Computed values

Crystal; Space group; Case; Method; Average DOS within approximately ±0.2 eV of the Fermi level [states/eV per atom]
BaNiSi; Cmce; (001) surface, 15.0 Å film; GAM; 0.821